Relaxed structures from a DFT study of Ge on In's site at the P core of the 90° Shockley partial in InP (F-43m)

They can include metastable forms and reference structures, such as a clean host or a free molecule. Learned potentials proposed many of the starting structures, and made any amorphous part.

The defect in the dipole's cell (GeIn287P288, net moment 1 μB), relaxed in r2SCAN:
576
Lattice="20.4103 -20.5032 0.021 22.9027 20.5032 -0.0398 0 0 16.707" pbc="T T T"
P 11.414 -10.678 0.016
P 21.142 -7.262 0.005
P 28.295 -7.274 0.015
In 8.951 -6.37 0.012
In 23.55 -6.4 0.007
P 37.693 -3.934 -0.01
P 8.852 -3.815 0.012
In 18.933 -2.987 0.002
In 26.128 -2.948 0.001
P 19.351 -0.453 -0.003
In 8.182 0.403 0.033
P 36.882 2.939 -0.017
P 22.067 2.989 -0.002
In 17.374 3.899 0.001
In 24.485 3.861 -0.001
P 31.877 6.33 0.029
P 17.44 6.443 0.007
P 24.599 6.416 -0.002
In 34.298 7.238 -0.016
In 19.832 7.279 -0.001
In 27.023 7.255 0.002
P 12.646 9.793 -0.01
P 19.841 9.831 0.002
P 27.055 9.817 -0.008
In 15.043 10.623 0.03
In 22.237 10.69 -0.011
In 29.474 10.677 0.001
P 22.183 13.248 -0.023
P 29.441 13.241 -0.02
In 17.394 14.023 -0.011
In 24.589 14.099 -0.027
P 3.533 -0.444 0.061
In 31.847 3.74 0.094
P 15.008 13.171 0.081
In 33.15 -3.042 0.203
In 14.539 0.596 0.199
P 33.915 -0.589 0.837
In 12.05 0.595 1.465
P 35.98 -0.628 1.71
P 12.755 -3.72 1.929
In 12.673 -6.299 2.028
P 30.01 -0.489 2.023
In 40.865 0.448 2.03
P 11.422 3.039 2.015
In 6.753 3.894 2.03
In 9.063 7.279 2.032
P 20.838 16.636 2.048
In 23.226 17.505 2.043
P 22.852 20.052 2.04
P 17.627 -17.508 2.079
In 20.037 -16.649 2.088
P 19.913 -14.095 2.089
P 27.081 -14.06 2.067
In 15.028 -13.268 2.091
In 22.319 -13.243 2.09
P 15.036 -10.688 2.089
P 22.284 -10.686 2.09
P 29.446 -10.68 2.082
In 31.849 -9.88 2.08
In 10.214 -9.768 2.109
In 17.464 -9.825 2.093
In 24.682 -9.825 2.094
P 17.519 -7.258 2.099
P 24.717 -7.27 2.094
P 31.827 -7.332 2.075
P 10.232 -7.181 2.098
In 19.945 -6.406 2.095
In 27.114 -6.428 2.1
P 27.222 -3.871 2.088
P 5.222 -3.82 2.1
P 20.112 -3.847 2.098
In 36.472 -3.142 2.069
In 22.539 -2.973 2.081
In 29.601 -3.015 2.066
In 7.646 -2.917 2.138
In 15.282 -2.928 2.062
P 15.899 -0.439 2.121
P 22.891 -0.428 2.09
In 4.783 0.427 2.126
In 18.271 0.425 2.115
In 25.307 0.458 2.058
P 4.39 2.974 2.067
P 18.503 2.981 2.09
P 25.696 2.995 2.083
In 35.54 3.72 2.065
In 28.162 3.804 2.076
In 13.783 3.943 2.051
In 20.896 3.851 2.094
P 35.505 6.316 2.06
P 21.004 6.409 2.09
P 28.242 6.376 2.084
P 13.837 6.478 2.086
In 30.676 7.226 2.12
In 16.244 7.26 2.096
In 23.405 7.277 2.089
P 16.244 9.806 2.114
P 23.436 9.836 2.081
P 30.707 9.81 2.089
In 18.636 10.658 2.092
In 25.849 10.691 2.08
P 18.585 13.21 2.087
P 25.813 13.253 2.066
In 20.972 14.081 2.07
In 28.229 14.123 2.071
In 34.215 -6.528 2.201
P 33.028 2.878 2.236
P 34.103 -3.987 2.339
P 7.237 -0.379 2.252
In 32.332 0.412 2.607
P 12.316 -0.419 3.856
P 39.569 -0.439 4.036
In 37.092 0.428 3.953
P 13.863 -7.184 4.15
P 30.626 -4.063 4.14
In 11.646 -2.886 4.089
In 1.14 0.43 4.146
In 28.823 0.419 4.074
P 14.918 2.977 4.127
P 36.85 2.969 4.13
P 7.873 3.105 4.141
In 39.289 3.838 4.118
In 10.263 3.939 4.113
P 10.254 6.483 4.122
P 24.436 16.641 4.136
In 19.62 17.522 4.112
P 21.228 -17.522 4.175
In 23.628 -16.664 4.18
P 16.276 -14.105 4.173
P 23.505 -14.109 4.178
In 25.899 -13.255 4.174
In 18.696 -13.249 4.175
P 11.421 -10.681 4.19
P 18.676 -10.688 4.176
P 25.851 -10.702 4.178
In 28.247 -9.876 4.175
In 13.834 -9.768 4.169
In 21.089 -9.833 4.178
P 21.14 -7.274 4.179
P 28.246 -7.334 4.183
In 30.654 -6.585 4.186
In 16.313 -6.366 4.184
In 23.543 -6.405 4.18
In 9.032 -6.24 4.19
P 37.677 -3.903 4.17
P 16.438 -3.803 4.193
P 23.691 -3.849 4.177
P 9.067 -3.633 4.197
In 3.938 -2.995 4.18
In 18.907 -2.969 4.184
In 26.091 -2.982 4.179
P 3.542 -0.452 4.171
P 26.433 -0.438 4.158
In 14.71 0.402 4.199
In 21.759 0.438 4.21
P 29.354 2.939 4.195
P 22.082 2.986 4.179
In 17.309 3.829 4.17
In 24.499 3.862 4.173
P 31.878 6.347 4.234
P 17.406 6.388 4.184
P 24.614 6.422 4.173
In 19.802 7.246 4.178
In 34.308 7.235 4.156
In 12.647 7.3 4.168
In 27.038 7.271 4.169
P 12.63 9.844 4.17
P 19.827 9.803 4.177
P 27.082 9.841 4.163
In 15.043 10.62 4.203
In 22.223 10.673 4.171
In 29.504 10.727 4.168
P 15.015 13.162 4.244
P 22.174 13.23 4.159
P 29.511 13.309 4.153
In 17.386 14.045 4.174
In 24.578 14.086 4.154
P 19.339 -0.435 4.251
In 31.848 3.767 4.32
In 8.359 0.587 4.381
In 32.916 -3.12 4.453
P 32.25 -0.635 5.096
In 10.843 0.589 5.654
P 30.19 -0.632 5.973
P 36.144 -0.501 6.096
In 40.821 0.43 6.13
P 17.6 -17.52 6.25
In 29.591 -3.123 6.246
P 11.428 3.04 6.178
In 13.815 3.869 6.227
P 13.825 6.429 6.244
P 35.558 6.405 6.245
In 9.063 7.275 6.224
P 25.805 13.233 6.24
In 20.966 14.092 6.239
In 28.219 14.099 6.236
P 20.818 16.651 6.208
In 23.212 17.517 6.216
P 22.85 20.069 6.184
In 20.018 -16.664 6.26
P 19.901 -14.106 6.266
P 27.08 -14.068 6.276
In 22.31 -13.254 6.268
In 15.073 -13.222 6.262
P 15.054 -10.655 6.253
P 22.276 -10.694 6.269
P 29.447 -10.68 6.265
In 31.848 -9.87 6.291
In 10.219 -9.768 6.277
In 17.48 -9.814 6.264
In 24.673 -9.832 6.263
P 17.532 -7.255 6.258
P 24.707 -7.278 6.27
P 31.836 -7.328 6.301
P 10.234 -7.181 6.275
In 19.956 -6.405 6.267
In 27.107 -6.45 6.272
In 12.674 -6.3 6.263
P 5.202 -3.851 6.258
P 27.198 -3.897 6.273
P 20.114 -3.85 6.264
P 12.747 -3.716 6.271
In 22.535 -2.976 6.272
In 36.499 -3.049 6.253
In 7.613 -2.925 6.262
In 15.255 -2.914 6.306
P 6.992 -0.436 6.314
P 22.95 -0.438 6.28
In 4.624 0.421 6.294
In 18.107 0.431 6.325
In 25.356 0.459 6.275
P 4.38 2.979 6.255
P 18.481 2.976 6.264
P 25.69 3.002 6.269
In 20.887 3.839 6.263
In 28.132 3.846 6.261
In 35.64 3.844 6.263
In 6.754 3.884 6.258
P 21 6.4 6.265
P 28.236 6.406 6.268
In 16.224 7.248 6.27
In 23.404 7.266 6.261
In 30.665 7.264 6.299
P 16.234 9.798 6.29
P 23.434 9.825 6.257
P 30.703 9.837 6.265
In 18.629 10.648 6.261
In 25.849 10.671 6.254
P 18.584 13.2 6.254
In 34.231 -6.53 6.353
P 34.18 -3.988 6.446
P 15.649 -0.375 6.425
P 33.222 2.94 6.41
In 33.865 0.465 6.758
P 10.572 -0.437 8.029
In 37.37 0.404 8.139
In 29.14 0.419 8.241
In 25.892 -13.204 8.348
In 13.845 -9.799 8.35
In 28.273 -9.821 8.349
P 13.899 -7.229 8.328
P 37.678 -3.932 8.336
In 11.272 -2.905 8.26
P 39.753 -0.456 8.264
P 26.648 -0.433 8.284
In 1.108 0.423 8.348
In 21.768 0.438 8.349
P 36.88 2.935 8.33
P 7.931 2.981 8.323
P 29.398 2.963 8.325
P 14.996 3.112 8.337
In 10.29 3.895 8.277
In 39.292 3.852 8.313
P 10.251 6.444 8.305
In 12.647 7.265 8.334
In 34.308 7.252 8.339
In 22.235 10.693 8.342
P 29.442 13.241 8.335
P 22.18 13.25 8.33
In 17.386 14.024 8.34
In 24.587 14.1 8.326
P 24.45 16.656 8.304
In 19.628 17.49 8.309
P 21.216 -17.524 8.351
In 23.613 -16.662 8.359
P 16.281 -14.091 8.355
P 23.509 -14.101 8.356
In 18.701 -13.238 8.357
P 11.42 -10.668 8.371
P 18.677 -10.676 8.357
P 25.87 -10.654 8.352
In 21.091 -9.824 8.358
P 21.141 -7.263 8.361
P 28.303 -7.266 8.36
In 8.952 -6.369 8.367
In 16.34 -6.394 8.353
In 23.549 -6.398 8.359
In 30.699 -6.422 8.383
P 30.772 -3.858 8.401
P 8.853 -3.814 8.366
P 16.497 -3.841 8.352
P 23.71 -3.838 8.363
In 3.961 -2.983 8.353
In 18.945 -2.986 8.365
In 26.116 -2.958 8.358
P 19.364 -0.451 8.356
P 3.532 -0.445 8.415
In 8.183 0.404 8.387
P 22.074 2.987 8.355
In 31.873 3.78 8.45
In 17.372 3.904 8.353
In 24.493 3.861 8.357
P 17.437 6.447 8.358
P 24.602 6.416 8.355
P 31.885 6.359 8.381
In 27.028 7.247 8.367
In 19.829 7.283 8.351
P 12.633 9.813 8.354
P 19.838 9.834 8.353
P 27.058 9.812 8.351
In 15.036 10.624 8.381
In 29.474 10.678 8.358
P 14.999 13.171 8.427
In 33.183 -3.083 8.602
In 14.535 0.599 8.553
P 33.961 -0.621 9.16
In 12.048 0.597 9.82
P 36.012 -0.636 10.053
P 12.756 -3.719 10.282
P 17.623 -17.508 10.432
In 20.034 -16.649 10.441
P 19.913 -14.095 10.443
P 27.081 -14.058 10.422
In 15.034 -13.263 10.446
In 22.319 -13.242 10.444
P 15.041 -10.683 10.444
P 22.288 -10.684 10.443
P 29.445 -10.675 10.435
In 17.468 -9.821 10.448
In 24.686 -9.821 10.444
P 24.725 -7.264 10.445
In 27.122 -6.419 10.44
In 12.674 -6.298 10.382
P 27.251 -3.862 10.446
In 36.498 -3.146 10.442
In 15.282 -2.927 10.414
P 30.099 -0.484 10.405
P 22.956 -0.426 10.43
In 25.4 0.444 10.372
In 40.851 0.447 10.379
P 4.39 2.975 10.421
P 11.421 3.041 10.369
P 18.503 2.984 10.44
P 25.716 2.988 10.432
In 35.546 3.728 10.416
In 6.753 3.896 10.384
In 13.782 3.945 10.402
In 20.896 3.855 10.443
P 35.514 6.323 10.413
P 21.003 6.412 10.441
P 28.253 6.359 10.448
P 13.837 6.48 10.436
In 9.063 7.283 10.386
In 16.243 7.263 10.448
In 23.405 7.278 10.442
P 23.436 9.838 10.434
P 30.708 9.811 10.445
In 18.634 10.661 10.443
In 25.849 10.69 10.434
P 18.582 13.213 10.437
P 25.812 13.253 10.419
In 20.969 14.084 10.421
In 28.228 14.122 10.425
P 20.833 16.639 10.397
In 23.222 17.507 10.393
P 22.843 20.054 10.391
In 31.844 -9.866 10.46
In 10.216 -9.767 10.465
P 17.526 -7.254 10.456
P 31.82 -7.315 10.483
P 10.233 -7.18 10.453
In 19.953 -6.401 10.453
P 5.22 -3.82 10.454
P 20.127 -3.841 10.466
In 22.559 -2.967 10.46
In 29.635 -3.003 10.507
In 7.644 -2.917 10.491
P 15.899 -0.438 10.472
In 4.782 0.428 10.481
In 18.27 0.427 10.466
In 28.184 3.782 10.462
In 30.68 7.228 10.482
P 16.242 9.809 10.465
In 34.223 -6.551 10.564
P 7.235 -0.379 10.605
P 33.046 2.895 10.575
P 34.143 -4.019 10.726
In 32.47 0.404 10.956
P 12.315 -0.42 12.209
In 37.081 0.423 12.314
In 11.644 -2.886 12.441
P 39.566 -0.438 12.392
P 21.227 -17.52 12.528
In 23.627 -16.661 12.534
P 16.278 -14.106 12.528
P 23.507 -14.105 12.532
In 18.698 -13.246 12.53
In 25.901 -13.249 12.528
P 11.422 -10.684 12.544
P 18.682 -10.685 12.531
P 25.856 -10.694 12.532
In 28.252 -9.872 12.528
In 13.835 -9.769 12.522
In 21.096 -9.828 12.532
P 21.154 -7.268 12.535
P 28.249 -7.325 12.532
P 13.864 -7.184 12.504
In 16.314 -6.364 12.537
In 23.558 -6.397 12.533
In 9.03 -6.241 12.544
P 37.697 -3.907 12.539
P 16.437 -3.8 12.546
P 9.065 -3.634 12.549
In 3.936 -2.994 12.532
In 18.905 -2.965 12.537
In 26.15 -2.962 12.538
P 3.537 -0.451 12.524
P 26.466 -0.428 12.512
In 28.896 0.343 12.503
In 1.134 0.431 12.498
In 14.709 0.402 12.549
In 21.778 0.44 12.535
P 14.918 2.975 12.476
P 22.084 2.989 12.525
P 36.847 2.967 12.486
P 7.872 3.104 12.495
In 17.307 3.831 12.52
In 39.286 3.836 12.473
In 10.262 3.939 12.467
In 24.504 3.855 12.519
P 17.406 6.39 12.535
P 24.616 6.417 12.522
P 10.254 6.482 12.475
In 19.801 7.248 12.529
In 34.309 7.23 12.51
In 12.65 7.291 12.523
In 27.04 7.266 12.523
P 12.639 9.832 12.528
P 19.826 9.805 12.528
P 27.082 9.838 12.516
In 22.222 10.675 12.522
In 29.504 10.724 12.524
P 22.172 13.233 12.51
P 29.51 13.307 12.507
In 17.394 14.042 12.532
In 24.576 14.088 12.505
P 24.434 16.644 12.487
In 19.633 17.526 12.471
In 30.64 -6.542 12.59
P 23.744 -3.843 12.553
P 19.352 -0.432 12.593
P 29.378 2.889 12.579
P 31.882 6.334 12.589
In 15.051 10.612 12.563
P 15.026 13.151 12.608
P 30.606 -3.981 12.698
In 8.358 0.586 12.734
In 31.863 3.749 12.676
In 32.985 -3.075 12.806
P 32.389 -0.642 13.311
In 10.842 0.588 14.007
P 30.116 -0.766 14.496
P 36.187 -0.498 14.487
In 40.816 0.431 14.488
P 11.428 3.038 14.531
P 22.847 20.07 14.539
P 17.6 -17.518 14.605
In 20.019 -16.66 14.614
P 19.906 -14.101 14.62
P 27.08 -14.067 14.629
In 15.071 -13.224 14.616
In 22.315 -13.244 14.621
P 15.054 -10.657 14.606
P 22.29 -10.681 14.623
P 29.449 -10.681 14.618
In 31.854 -9.885 14.644
In 10.217 -9.772 14.63
In 17.48 -9.814 14.616
In 24.689 -9.812 14.617
P 17.534 -7.254 14.611
P 10.232 -7.185 14.628
P 24.736 -7.247 14.625
In 19.957 -6.403 14.618
In 27.148 -6.432 14.628
In 12.672 -6.302 14.616
P 5.2 -3.85 14.61
P 20.114 -3.848 14.614
P 27.37 -3.841 14.637
P 12.743 -3.718 14.623
Ge 29.604 -3.065 14.617
In 22.535 -2.973 14.619
In 36.519 -3.045 14.62
In 7.612 -2.925 14.615
P 22.93 -0.435 14.622
In 4.623 0.421 14.646
In 25.33 0.464 14.61
P 4.38 2.98 14.608
P 18.48 2.977 14.614
P 25.687 3.002 14.618
In 20.886 3.839 14.61
In 28.137 3.833 14.619
In 35.636 3.837 14.62
In 6.754 3.885 14.611
In 13.818 3.86 14.579
P 13.831 6.418 14.595
P 20.998 6.399 14.615
P 28.235 6.396 14.62
P 35.558 6.399 14.6
In 16.228 7.243 14.626
In 9.064 7.273 14.577
In 23.403 7.263 14.609
P 16.241 9.793 14.649
P 23.433 9.823 14.607
P 30.702 9.828 14.619
In 18.634 10.646 14.617
In 25.847 10.674 14.603
P 18.592 13.197 14.611
P 25.803 13.235 14.591
In 20.971 14.093 14.595
In 28.218 14.099 14.589
P 20.827 16.652 14.567
In 23.218 17.519 14.572
P 31.855 -7.342 14.655
In 34.247 -6.529 14.715
In 15.249 -2.913 14.656
P 6.991 -0.437 14.667
In 18.11 0.432 14.667
In 30.666 7.252 14.653
P 34.201 -3.991 14.808
P 15.651 -0.375 14.773
P 33.224 2.921 14.769
In 33.874 0.436 15.068
P 10.572 -0.438 16.383
In 37.381 0.411 16.528
P 30.704 -3.829 16.588
In 11.271 -2.906 16.613
P 39.761 -0.455 16.632
In 28.974 0.361 16.576
In 10.29 3.892 16.631
P 21.216 -17.524 16.704
In 23.613 -16.661 16.711
P 16.282 -14.09 16.709
P 23.509 -14.1 16.709
In 18.702 -13.237 16.71
In 25.891 -13.205 16.701
P 18.678 -10.676 16.71
P 25.869 -10.654 16.707
In 13.84 -9.805 16.702
In 21.092 -9.823 16.71
In 28.273 -9.832 16.704
P 13.895 -7.234 16.68
In 16.335 -6.397 16.704
In 30.68 -6.429 16.698
P 16.487 -3.843 16.702
P 23.726 -3.842 16.695
In 3.963 -2.983 16.707
P 26.505 -0.421 16.685
In 1.11 0.424 16.7
In 21.751 0.443 16.694
P 29.37 2.911 16.678
P 7.931 2.98 16.676
P 14.998 3.109 16.692
In 39.294 3.855 16.669
P 10.252 6.441 16.658
In 12.653 7.249 16.684
P 24.453 16.656 16.659
In 19.639 17.492 16.669
